[PBEsol] Ti2V10W3Ag5 (P4/mmm): bulk modulus = 166 GPa
[r²SCAN+rVV10] orthorhombic Sn2PdSrO6 (Cmmm): net moment = 0.00 μB/atom
[r2SCAN] monoclinic Hf30AuSbC15Br29 (Cm): energy of formation = -1.29 eV/atom
[r²SCAN+rVV10] monoclinic Rh2AgTe4 (C2/m): shear modulus = 20 GPa, Young's modulus = 54 GPa
[HSE06] cubic Ta2Ca2O7 (Fd-3m): energy of formation = -3.14 eV/atom
[PBEsol] triclinic PbO2 (P-1): energy of formation = -0.81 eV/atom; vs measured: PbO2 (tetragonal, P42/mnm): formation enthalpy = -277 kJ/mol
[r2SCAN] rhombohedral W2Ti3C4N (R-3m), (01-12)-oriented surface: adsorption energy of whole N2 in r2SCAN = -1.21 eV
[r2SCAN] trigonal Ta4Hf3Ba8O24 (P-3m1), (0001)-oriented surface: ionization energy = 5.04 eV